gaseous SiO(OH)2⁺, doublet, cation of: dihydroxooxosilicon; ωB97X-D3(BJ); shortest Si–O bond length (central atom to ligand) 1.559 Å; longest Si–O distance from the central atom to a ligand 1.624 Å; θ_min(O–Si–O) 115 deg; widest angle at silicon between two Si–O bonds 124 deg